Calculated properties

Task: estimate the DFT-PBEsol result for MgCdHg2Se4 (I-42m).
Answer: bulk modulus 50 GPa

Task: estimate the DFT-HSE06 result for Y2GeSi2 (Immm).
Answer: bulk modulus 83 GPa

Task: estimate the HSEsol result for MgCd3SeTe3 (P3m1).
Answer: bulk modulus 45 GPa

Q: What does DFT (LDA) give for GaAl3N2P2 (P3m1)?
A: The bulk modulus is 118 GPa.

Q: What does SevenNet-l3i5 (machine-learned potential) give for MgLaPt2Al2 (P-3m1)?
A: The bulk modulus is 89 GPa.

Task: estimate the DFT-PBEsol result for In2AlGaS4 (C2).
Answer: bulk modulus 23 GPa

Task: estimate the DFT-PBEsol result for SrGaAlTe4 (P4/nbm).
Answer: bulk modulus 28 GPa

Q: What does PET-OMAD-S (machine-learned potential) give for Mg3Y (Pm-3m)?
A: The bulk modulus is 37 GPa.

Q: What does DFT-PBEsol give for SrCd3S4 (P4/mmm)?
A: The bulk modulus is 70 GPa.

Task: estimate the DFT-PBEsol result for Sr2CaS3 (P-3m1).
Answer: bulk modulus 56 GPa

Task: estimate the rVV10 result for Sb2AsBi9 (P1).
Answer: bulk modulus 33 GPa

Task: estimate the PET-OMat-S (machine-learned potential) result for LuCu4In (F-43m).
Answer: bulk modulus 99 GPa

Q: What does DFT-HSE06 give for Ca3Hg2P4 (C2/m)?
A: The bulk modulus is 58 GPa.

Q: What does DFT-PBEsol give for Co2Al3 (I4/mmm)?
A: The bulk modulus is 161 GPa.

Task: estimate the DFT-r2SCAN result for ScCuMnGe2 (I-4m2).
Answer: bulk modulus 101 GPa

Task: estimate the N12 result for VGeSb (I4mm).
Answer: bulk modulus 129 GPa